Q: What does HISS give for a Zn vacancy with added H near the interface of amorphous Al2O3 on ZnO(11-20) (2.3 Å from interface 1 on the ZnO side) (remark: one site in one model; shallow levels aren't counted; the defect moves or rebonds away from this site)?
A: The most stable defect charge state with the Fermi energy at the valence-band maximum of ZnO is 3 e and the stable charge state at the CBM of ZnO is -1 e.